DFT results

GaSe4Ta4Te4 (F-43m), germanium incorporated on the gallium sublattice, 1 out of 4 by BEEF-vdW => density of states within about 0.4 eV of the Fermi level 0.612 states/eV per atom
Mo2S3Te (P2/m), nanosheet, 1 layer thick by SCAN+rVV10 (remark: doubtful) => electron affinity 4.6 eV
Co2Hf3NiSi3 (P3m1), (11-20)-oriented surface, slab thickness = 5.9 Å by BEEF-vdW => work function 4.3 eV
O3ScV (R-3), (11-20)-oriented surface, slab thickness = 10.3 Å by DFT (r2SCAN) => magnetic moment 0.4 μB per atom
Cd3HgSe3Te (P3m1), neutral vacancy on the cadmium sublattice (site 2 of 3), 32-atom simulation cell, with respect to the elemental phases by MACE-MPA-0 (machine-learned potential) => formation energy 1.9 eV
CoAg4Al3 (Pmm2), Pd substituting for Co, 1 in 4 by BEEF-vdW => density of states within about 0.4 eV of the Fermi level 0.421 states/eV per atom
Mo3NbTi2 (Amm2), (0 1 0)-oriented surface, slab thickness = 8.7 Å by hybrid DFT (HSE06) (remark: doubtful: it includes the strain energy of another functional's geometry) => surface energy 2.6 J/m²
In2NbO8Ta (P2) by DFT (r2SCAN) => electron effective mass 1.25 electron masses
Ag9Cu (C2/m) by EAM (force field) => lowest optical phonon at the zone centre (negative if imaginary) 63.70 cm⁻¹
Ba2ZrTiO6 (P4mm), Nb substituting for Zr, 1 in 4 by r2SCAN+D3(BJ) (remark: doubtful) => net spin moment of the cell 0.333 μB, largest spin moment on one atom 0.042 μB
Zn15CdS10Te6 (Cm), close pair by r2SCANh => calculated widest gap near the Fermi level 1.204 eV, calculated gap between filled and empty levels 1.204 eV
Ge2PtZr2 (P4/mbm), (1 0 0)-oriented surface, slab thickness = 6.5 Å by optB88-vdW (remark: doubtful: it includes the strain energy of another functional's geometry) => surface energy 1.5 J/m²
Br5CsInRb (Pmmm) by DFT (LDA) (remark: doubtful: it includes the strain energy of another functional's geometry) => energy of mixing from Cs2InBr5 and Rb2InBr5 in the P4/mmm structure 0.186 meV/atom
AsPS8Sc2 (P1) by HSE06+D3 => density 2.719 g/cm³, mean distance to the nearest neighbour 2.165 Å, lattice constant a 6.302 Å, lattice constant b 6.540 Å, lattice constant c 6.823 Å, mean distance from P to its 4 nearest neighbours 2.035 Å
FeGa5Ru4 (P4/mmm) by MACE-MPA-0 (machine-learned potential) => shear modulus (Hill average) 73.45 GPa, Young's modulus (Hill average) 190.3 GPa, elastic constant C11 243.2 GPa, elastic constant C12 112.6 GPa, elastic constant C13 113.8 GPa, elastic constant C33 229.0 GPa
AgAu4Pd3Sn8 (P-3m1), neutral silver-on-gold antisite defect (next to 1 Ag, 1 Pd and 6 Sn), 48-atom supercell by DFT (r2SCAN) => density of states within about 0.4 eV of the Fermi level 0.349 states/eV per atom
Pb2SnSeTe2 (P3m1), neutral Te interstitial, 24-atom cell, from the pure elements by DFT (LDA) (remark: doubtful: it includes the strain energy of another functional's geometry) => formation energy 2.0 eV
Cs2BiF6 (P-3m1), (10-10) surface, 16.8 Å film by DFT (PBEsol) (remark: doubtful: the average over energy may be far from the value at the Fermi level itself, and can even change the other way) => density of states within about 0.2 eV of the Fermi level 0.559 states/eV per atom
Fe2Pt2Pd5 (C2/m), (010) surface, 5.7 Å film by DFT (r2SCAN) => work function 4.8 eV
titanium monosilicide (TiSi) (Cmcm) by vdW-DF2 => formation energy -0.5 eV per atom; vs measured: TiSi (Pnma): formation enthalpy = -159 kJ/mol
V5Ge (Cmmm), (100) surface, 10.3 Å film by hybrid DFT (HSE06) => calculated band gap 0.0 eV
MgPd4As2 (P1), neutral As vacancy (site 4 of 4), 28-atom cell by DFT (r2SCAN) => density of states within about 0.4 eV of the Fermi level 0.381 states/eV per atom
MoNiTi4 (P4/mmm), neutral molybdenum-on-titanium antisite defect (next to 4 Mo, 1 Ni and 9 Ti), 24-atom supercell by DFT (r2SCAN) => density of states within about 0.4 eV of the Fermi level 1.231 states/eV per atom
K2Pt (Fm-3m), strontium incorporated on the potassium sublattice, 1 out of 16 by DFT (LDA) => calculated widest gap near the Fermi level 1.082 eV, calculated gap between filled and empty levels 0.000 eV
Mo2Se6Ti (P3m1), neutral vacancy on the selenium sublattice (site 3 of 6), 36-atom supercell by DFT (LDA) => density of states within about 0.4 eV of the Fermi level 0.295 states/eV per atom
AsGaInSb (P4mm), (1 1 0)-oriented surface, slab thickness = 16.1 Å by DFT (LDA) => work function 4.5 eV
AuSnSbTe3 (P21/m), (010) surface, 6.4 Å film by mTASK => electron affinity 3.8 eV
Ca2PtAs2, (001) film, about 10 Å thick (on the ordered crystal's own axes), with Bi for the outermost As by hybrid DFT (HSE06) => calculated band gap 0.0 eV
AlGa6InN8 (F-43m) by DFT (r2SCAN) => calculated widest gap near the Fermi level 1.861 eV, calculated gap between filled and empty levels 1.861 eV
Al5Ga2N7 (Imm2), carbon incorporated on the nitrogen sublattice (site 2 of 4), 2.86% C-doped by DFT (r2SCAN) => net spin moment of the cell 1 μB, largest spin moment on one atom 0.439 μB
MnFe2Ni (P3m1) by MACE-MPA-0 (machine-learned potential) => elastic constant C44 55.32 GPa, Poisson's ratio (Hill average) 0.280, longitudinal speed of sound in a polycrystal 5.307 km/s, transverse speed of sound in a polycrystal 2.935 km/s, elastic Debye temperature 437.0 K
PoY (Fm-3m), (0 0 1)-oriented surface, slab thickness = 6.2 Å by r2SCAN+rVV10 => density of states within about 0.2 eV of the Fermi level 0.633 states/eV per atom